Computed values

According to r2SCAN+U, Cs4NiVO6 (space group P-1) has a mass per unit volume of 4.24 g cm⁻³ and an energy relative to the most stable decomposition products of 73 meV per atom.
At the r²SCAN level, ThCr2Si2-type LaCo2Si2 (space group #139) shows a ΔHf of -0.65 eV atom⁻¹.
According to r²SCAN, the (114) surface plane of tetragonal scheelite bismuth vanadate (space group #88) (remark: perhaps lowered by a distortion) has a surface energy of 0.49 J m⁻².
According to r²SCAN, Ca2BiMnTe4 (space group #74) (remark: the magnetic order is undecided) has a net magnetization of 0.00 μB/atom.